Computed values

Within DFT (PBEsol), In6SbPTe4 (C2/m) is found to have an elastic Debye temperature of 214.8 K.